{"compound": "reaction Ru(dmpd)2* → Ru(CH3C(CH)CHC(CH2)CH3)(dmpd)* + H* on Ru(10-15) precovered with 1.2 dmpd per nm²", "system": "1.69 nm² cell, dmpd: 2,4-dimethylpentadienyl", "method": "harmonic transition-state theory on r2SCAN+rVV10//rev-vdW-DF2", "remark": "the same calculation in rev-vdW-DF2 missed its lab check on clean surfaces' barriers; may be too fast, as any rise to the separated fragments isn't counted", "log10 of the reactive sticking coefficient at 300 °C, neglecting site blocking by the layer": 0.0}
{"compound": "the reaction Ir(C2H4)2(Cp)* → Ir(cyclo[CCHCHCHCH])(C2H4)2* + H* on Ir(211)", "method": "harmonic transition-state theory on RPBE//rev-vdW-DF2", "remark": "the barrier may be far too high, as the path may not begin at the reactant's lowest pose; it probably has a faster way to split", "base-10 logarithm of the reactive sticking coefficient at 300 °C": 0.0}
{"compound": "*HCOOH → *HCOO + *H on (CH₃)₃CN*-precovered Mo(110), 1.7 (CH₃)₃CN* nm⁻²", "system": "1.75 nm² cell", "method": "harmonic transition-state theory on r2SCAN+rVV10//rev-vdW-DF2", "remark": "the same calculation in rev-vdW-DF2 missed its lab check on clean surfaces' barriers; any barrier to entering the layer is left out; further bonds break past the saddle", "log10 of the reactive sticking coefficient at 300 °C, neglecting site blocking by the layer": 0.0}
{"compound": "the reaction RhCl(PF3)2* → RhCl(PF3)* + PF3* on Rh(211) precovered with 7.9 O per nm²", "system": "1.78 nm² cell", "method": "harmonic transition-state theory on RPBE//rev-vdW-DF2", "remark": "the barrier may be far too high, as the path may not begin at the reactant's lowest pose; the layer rearranges into a higher form than its reference, and a lower one may exist; may be too fast, as any rise to the separated fragments isn't counted", "log10 of the reactive sticking coefficient at 300 °C, neglecting site blocking by the layer": -9.5}